DFT results

Calculations on BaLaO4Ru (I4mm) with optB88-vdW yield a calculated electronic band gap of 0.00 eV.